Simulation summary

- As on Ga's site near the interface of Al2O3 on As-terminated In0.5Ga0.5As(001), 2.3 Å into the In0.5Ga0.5As from interface 1, the upper As-terminated (001) face of In0.5Ga0.5As against Al2O3: hybrid DFT (HSE06) (remark: one site in one model; shallow levels aren't counted) stable charge with the Fermi level at the VBM of In0.5Ga0.5As 2 e, stable charge with the Fermi level at the CBM of In0.5Ga0.5As 0.00 e